compound & space group & method & remark & result \\
\hline
Ti2Sn & P6_3/mmc, no. 194 & DFT-r2SCAN & - & bulk modulus 122 GPa \\
Y3AlSb4 & P3m1, no. 156 & r²SCAN+rVV10 & - & density 5.50 g/cm³; energy above competing phases 20 meV/atom; cohesive energy 4.59 eV/atom; states at Fermi level 0.12 per eV per atom \\
CoNi3Si4 & Pm, no. 6 & DFT-r2SCAN & - & shear modulus 91 GPa; Young's modulus 236 GPa \\
CoAl2 & P-62m, no. 189 & the RPA on formation and cohesion (on r²SCAN's orbitals) & from ferromagnetic hcp Co & formation energy by the RPA -0.36 eV per atom \\